Compound & Space group & Case & Method & Result \\
\hline
wurtzite ZnO & P6$_{3}$mc & Sn$_{\mathrm{Zn}}$–Ag$_{\mathrm{Zn}}$ & r²SCAN & (2+/+) double donor level above the valence band -0.20 eV \\
clinobarylite (BaBe$_{2}$Si$_{2}$O$_{7}$) & - & V$_{\mathrm{Ba}}$ & HSE06 & (+/-) transition level above the valence band 0.91 eV; (+/-) transition level below the conduction band 6.72 eV; (-/2-) double acceptor level above the valence band 1.27 eV; (-/2-) double acceptor level below the conduction band 6.36 eV \\